Computed values

At the HSE06 level, Ni6Cu3Sn2Sb (P-3m1, trigonal) shows a calculated band gap of 0.00 eV. According to PBEsol, the Sc3Ag2Ga4(0 1 0) surface (C2/m, monoclinic) (8.8 Å film) has a calculated band gap of 0.00 eV. According to HSE06, the In3NP2(0 1 0) surface (Imm2, orthorhombic) (11.9 Å film) has a calculated band gap of 0.71 eV. According to HSEsol+SOC, the (1 0 0) face of barium thioaluminate (BaAl2S4) (I422, tetragonal) (11.5 Å film) has a calculated band gap of 4.38 eV. Measurements on bulk BaAl2S4 (cubic, Pa-3) find a band gap of 4.1 eV. According to HSE06, LaY3Ag2 (P4/mmm) has a calculated band gap of 0.00 eV. At the LDA level, ZnCdHg8S4Se6 (C222) shows a calculated band gap of 0.00 eV. At the LDA level, the Tl2PtCl5Br(1 0 0) surface (I4mm, tetragonal) (13.8 Å film) shows a calculated band gap of 1.48 eV. According to PBEsol+DMFT, FeRu3Zn12 (Amm2, orthorhombic) has a calculated band gap of 0.00 eV. According to HSE06, vanadium(III) oxyfluoride (VOF) (Pnma, orthorhombic) has a calculated band gap of 3.06 eV. At the HSE06 level, PdCrO4 (I41md) (remark: doubtful) shows a calculated band gap of 0.70 eV. According to HSE06, HgTl (Pm-3m, cubic) has a calculated band gap of 0.00 eV. According to HSE06, mu-Ta6Co7 has a calculated band gap of 0.00 eV.